| crystal | space group | system | theory | remark | surface energy σ [J m-2] |
|---|---|---|---|---|---|
| Cs5AuAs2 (cesium gold arsenide) | R-3m | (11-20) facet, film 12.3 angstroms in thickness | HSE06 hybrid DFT | - | 0.21 |
| La2PdO2 | I4/mmm | (100) surface, 7.9 Å film | vdW-DF2 | doubtful: it includes the strain energy of another functional's geometry | 0.84 |